First-principles data

[MACE-MPA-0 (machine-learned potential)] orthorhombic Ge6 Ta2 W1 in C222, #21: volume per atom = 15.9 Å3/atom